Calculated properties

Task: estimate the DFT-r2SCAN result for NiTeSe (11-20) (P3m1) (7.4 Å film) (remark: doubtful: it includes the strain energy of another functional's geometry).
Answer: surface energy γ 0.68 J m⁻²

Task: estimate the HSE06@PBE result for an atomically thin sheet of 3R-molybdenum(IV) selenide (2 layers) (remark: doubtful).
Answer: CBM depth below vacuum 3.54 eV